Computed values

Formula & Symmetry & Theory & Result \\
\hline
KInO$_{2}$ & R$\bar{3}$m, no. 166 & DFT-r2SCAN & formation energy -1.82 eV per atom \\
Al$_{4}$P$_{2}$S$_{3}$ & Cmc2$_{1}$, no. 36 & DFT-HSE06 & computed band gap 3.05 eV \\